Computed values

Crystal  Space group  Case  Method  Remark  net spin magnetic moment per cell [Bohr magnetons]  Highest spin moment of any atom [Bohr magnetons]
6H-ZnS  P63mc  Cu substituting for Zn (site 2 of 3), 1 in 18  revPBE  doubtful  0.000  0.000